DFT results

Compound  System  Theory  Remark  Result
hydroxylated α-Al2O3(0001) surface with 15.3 bridging OH groups per nm²  surface Al atom (bonded to 5 O, and to F of the adsorbate; 0.9 Å below the adsorbate-free surface's top heavy atom) beside reacted PF5 (split into F4HOP (with OH from the slab, with no bond to the surface) and F (on Al)), at a coverage of 0.73/nm²  PBEsol ΔSCF on r2SCAN+rVV10 geometries  its lab check passed, but had no case like this; its calibration, in a metal, may not carry over; other products may be lower  EB(Al 2p3/2) (adsorbate-free surface E_vac = 0, calibrated to one experimental line) 77.42 eV
bare, unpassivated (110) NiAl  surface Al atom (bonded to 6 Ni and 4 Al, and to N of the adsorbate; 0.1 Å above the adsorbate-free surface's top heavy atom) beside intact adsorbed N2O, at a coverage of 1.08/nm²  r2SCAN ΔSCF on r2SCAN+rVV10 geometries  its lab check passed, but had no case like this; its calibration, in a metal, may not carry over; at best metastable, as a reacted form is lower  Al 2p3/2 core-electron binding energy (CEBE) from EF on a scale anchored to one measured line 72.68 eV
adsorbate-free Al (111) facet  surface Al atom (bonded to 8 Al, and to Mo of the adsorbate; level with the adsorbate-free surface's top heavy atom; one of 2 alike) beside the adsorbed product of the step MoCl5 → MoCl4* + Cl*, at a coverage of 0.91/nm²  r2SCAN ΔSCF on r2SCAN+rVV10 geometries  its lab check passed, but had no case like this; the product may have lower forms  Al 2p3/2 core-electron binding energy (CEBE) from EF on a scale anchored to one measured line 72.54 eV; ΔEB(Al 2p3/2) relative to the substrate line -0.11 eV; initial-state Al 2p3/2 chemical shift referenced to the substrate signal -0.17 eV; Al 2p3/2 core-level shift from the substrate line (final-state part only) 0.06 eV
SiO2(101) (α-cristobalite, single SiOH: 4.9 nm⁻²)  Al atom (in C4H9AlO; bonded to O and C, and to 2 O of the surface) of the adsorbed product of the step O-AlMe(OiPr)* + H → O-AlMe(OCMe2)* + H2 (earlier: AlMe2(OiPr) monomer binds at O-H and loses Me as CH4), at a coverage of 0.61/nm²  HSE06 ΔSCF on r2SCAN+rVV10 geometries  its lab check passed, but had no case like this; its calibration, in a metal, may not carry over; the product may have lower forms  EB(Al 2p3/2) (adsorbate-free surface E_vac = 0, calibrated to one experimental line) 79.51 eV
bare AlN(10-10)  surface Al atom (bonded to 3 N, and to F of the adsorbate; 0.1 Å above the adsorbate-free surface's top heavy atom) beside reacted HF (split into F (on Al) and H (on N)), coverage 1.08 per nm²  r2SCAN ΔSCF on r2SCAN+rVV10 geometries  its lab check passed, but had no case like this; its calibration, in a metal, may not carry over; other products may be lower  EB(Al 2p3/2) (adsorbate-free surface E_vac = 0, calibrated to one experimental line) 78.19 eV